Simulation summary

## WRuHfN3 (I4mm)
r2SCAN+rVV10 results
electronic DOS in a window of about ±0.2 eV centered on the Fermi energy: 0.469 states/eV per atom

## MoNb2TiN4 (P2/m)
WC results
electronic DOS in a window of about ±0.2 eV centered on the Fermi energy: 0.281 states/eV per atom

## TiN (Fm-3m), lattice parameters set to HfN values
r²SCAN results
electronic DOS in a window of about ±0.2 eV centered on the Fermi energy: 0.549 states/eV per atom
average band velocity magnitude at EF: 5.766 10⁵ m/s

## TaZrC2 (P4/mmm)
PBEsol results
electronic DOS in a window of about ±0.2 eV centered on the Fermi energy: 0.283 states/eV per atom
average band velocity magnitude at EF: 7.521 10⁵ m/s

## NdZnSbO (P4/nmm), +1.5% biaxial strain in the (001) plane
LDA results
electronic DOS in a window of about ±0.2 eV centered on the Fermi energy: 2.618 states/eV per atom
spin polarization P close to the Fermi level: 96.12 %
maximum site-projected spin moment: 2.955 Bohr magnetons
E_strain: 3.158 meV atom⁻¹
average of the two in-plane principal stresses (tension taken as positive): 1.913 GPa

## Co4YLu (F-43m), +2% axial strain along [110] at fixed cross-section
PBE results
electronic DOS in a window of about ±0.2 eV centered on the Fermi energy: 1.124 states/eV per atom
spin polarization P close to the Fermi level: -68.56 %
maximum site-projected spin moment: 1.176 Bohr magnetons
E_strain: 2.974 meV atom⁻¹
uniaxial stress (+ tensile, − compressive): 3.178 GPa

## AuPd (R-3m), under biaxial strain of -0.5% in the (0001) plane
PBEsol results
electronic DOS in a window of about ±0.2 eV centered on the Fermi energy: 0.649 states/eV per atom
average band velocity magnitude at EF: 5.129 10⁵ m/s
E_strain: 0.543 meV atom⁻¹
average of the two in-plane principal stresses (tension taken as positive): -1.348 GPa

## V2NdBaO5 (P4/mmm)
r2SCAN+rVV10 results
remark: doubtful
electronic DOS in a window of about ±0.2 eV centered on the Fermi energy: 0.615 states/eV per atom